Simulation summary

ordered Ge₀.₅Sn₀.₅O₂ (Cmmm, #65), N_{O} (next to 2 Ge and 1 Sn), site fraction 1/16; DFT (PBEsol); total spin magnetic moment of the cell: 1 μB
FeCsS₂ (Imm2, #44), neutral Oᵢ, 32-site supercell; DFT-LDA; total spin magnetic moment of the cell: 0.000 μB; maximum local spin moment: 3.086 μB
Al2SeS (P3m1), Br substituting for S (site 2 of 4), 1 in 12; r2SCAN+D3(BJ) (remark: doubtful: the moment doesn't fit the electron count, so bands are partly filled on this k-mesh); total spin magnetic moment of the cell: 0.611 μB; maximum local spin moment: 0.024 μB
Li3MnO2F2 (Cmmm), Pt substituting for Mn, 1 in 4; PW91; total spin magnetic moment of the cell: 3 μB; maximum local spin moment: 3.443 μB
ordered Mg₀.₅Zn₀.₅O (Pmmn, #59), Na_{Mg} (site 2 of 2), dopant: Na, 12.5%; DFT-LDA (remark: doubtful: the moment doesn't fit the electron count, so bands are partly filled on this k-mesh); total spin magnetic moment of the cell: 0.875 μB; maximum local spin moment: 0.080 μB
aluminum oxide (Al₂O₃) (R3m, #160), Pb_{Al} (6-fold site), site fraction 1/14; r2SCAN+rVV10; total spin magnetic moment of the cell: 1 μB; maximum local spin moment: 0.251 μB
chalcopyrite magnesium silicon nitride, neutral v_{N}, 32-site supercell; DFT (PBEsol); total spin magnetic moment of the cell: 0.925 μB; maximum local spin moment: 0.108 μB
Sn₂ZnMgO₆ (R3, #146), neutral Zn_{Sn} (site 2 of 2), 40-site supercell; r2SCAN meta-GGA; total spin magnetic moment of the cell: 2 μB; maximum local spin moment: 0.228 μB
ordered Sn₁.₅Ge₁.₅N₄ (R3̄m, #166), neutral v_{Sn}, 28-site supercell; mBJ; total spin magnetic moment of the cell: 4 μB; maximum local spin moment: 0.589 μB
PdCuNa₄F₈ (P1̄, #2), neutral v_{F} (site 3 of 4), 28-site supercell; DFT (PBEsol); total spin magnetic moment of the cell: 3 μB; maximum local spin moment: 0.679 μB
ordered Sc₀.₅In₀.₅N (R3̄m, #166), neutral v_{N}, 28-site supercell; PBE+rVV10L (remark: doubtful); total spin magnetic moment of the cell: 0.331 μB; maximum local spin moment: 0.031 μB
AlYN₂ (R3̄m, #166), Hg_{Y}, site fraction 1/7; PBE0 (remark: doubtful); total spin magnetic moment of the cell: 0.247 μB; maximum local spin moment: 0.020 μB
GeSi5N8 (I-4), neutral N vacancy (next to 3 Si), 28-atom cell; DFT (PBEsol); total spin magnetic moment of the cell: 0.967 μB; maximum local spin moment: 0.163 μB
In₂Al₂P₃Bi (Pm, #6), Ge_{Bi}, site fraction 1/4; TPSS (remark: doubtful); total spin magnetic moment of the cell: 0.259 μB; maximum local spin moment: 0.030 μB
Ni₃Co₃FeMn (R3̄m, #166), neutral Fe_{Mn}, 32-site supercell; DFT (PBEsol) (remark: doubtful); total spin magnetic moment of the cell: 48.62 μB
pyrophanite (MnTiO3) (R-3), Sb substituting for Ti, 1 in 8; DFT (PBE); total spin magnetic moment of the cell: 1 μB; maximum local spin moment: 4.327 μB
WZrLi₂O₆ (R3, #146), neutral Li_{W}, 40-site supercell; DFT (PBEsol); total spin magnetic moment of the cell: 4.999 μB; maximum local spin moment: 0.607 μB
willemite-II silicon nitride (I4̄3d, #220), Al_{Si}, dopant: Al, 8.33%; rSCAN; total spin magnetic moment of the cell: 1 μB; maximum local spin moment: 0.071 μB
InAlGa2O6 (R3), Pb substituting for In, 1 in 4; vdW-DF-cx; total spin magnetic moment of the cell: 0.926 μB; maximum local spin moment: 0.223 μB
SnPbI₄ (R3̄m, #166), Bi_{Sn}, site fraction 1/4; PBE+D3(BJ) (remark: doubtful: the moment doesn't fit the electron count, so bands are partly filled on this k-mesh); total spin magnetic moment of the cell: 0.558 μB; maximum local spin moment: 0.165 μB
RbO₃Cl (R3m, #160), Sr_{Rb}, dopant: Sr, 25%; DFT-LDA; total spin magnetic moment of the cell: 0.994 μB; maximum local spin moment: 0.157 μB
TiMg₂GeO₆ (R3, #146), Li_{Mg} (site 1 of 2), site fraction 1/8; vdW-DF-C09 (remark: doubtful); total spin magnetic moment of the cell: 0.946 μB; maximum local spin moment: 0.092 μB
GeSi₂O₆ (C2, #5), Al_{Si}, site fraction 1/8; vdW-DF2; total spin magnetic moment of the cell: 1 μB; maximum local spin moment: 0.200 μB
Mg3Al2O6 (R3m), neutral Mg vacancy (site 2 of 3), 44-atom cell; RPBE; total spin magnetic moment of the cell: 2 μB; maximum local spin moment: 0.574 μB